First-principles data

At the DFT-HSE06 level, HfPd5Ge (P4/mmm) shows a calculated Eg of 0.0 eV.
According to DFT-HSE06, SmP5O14 (P2_1/c) (remark: 4f levels left out) has a calculated Eg of 7.5 eV.
At the DFT-r2SCAN level, LuFe6Sn6 (P6/mmm) shows a calculated Eg of 0.0 eV.
According to DFT-HSE06, C4H14N2O6P2Zn2 (P2_1/c) has a calculated Eg of 7.1 eV.